First-principles data

Compound & Symmetry & Case & Theory & Remark & Electron affinity [eV] & observed \\
\hline
(010)-oriented orthorhombic tin monosulfide surface & Pnma, no. 62 & 4.0 Å slab & PBE0@PBE & - & 3.4 & SnS (Pnma): electron affinity 3.65 eV (single crystal, 300 K, XPS and IPES) \\
Sr2HfSnO6 & I4/m & (100) surface, 11.5 Å film & DFT-PBE & - & 3.3 & - \\
(010)-oriented monoclinic In$_{3}$Ga$_{3}$Sb$_{2}$As$_{4}$ surface & Cm, no. 8 & 6.4 Å slab & DFT (LDA) & - & 4.6 & - \\
(110)-oriented cubic gallium arsenide surface & - & 12.1 Å slab & SCAN & - & 4.0 & electron affinity 4.07 eV (single crystal, (110) face, photoelectric threshold minus gap) \\
(110)-oriented indium antimonide-I surface & - & 4.7 Å slab & DFT-PBE & - & 3.8 & electron affinity 4.59 eV (single crystal, (110) face, photoelectric threshold minus gap) \\
monoclinic Bi$_{3}$SbSeTe$_{5}$ & Cm, no. 8 & ultrathin sheet, number of layers: 2 & rVV10 & doubtful & 4.9 & - \\
wurtzite AlP & P63mc & (10-10) surface, 13.4 Å film & PBEsol+D3 & - & 4.1 & - \\
(101)-oriented tetragonal cadmium indium selenide surface & I-42m, no. 121 & 10.6 Å slab & DFT-PBEsol & - & 4.8 & - \\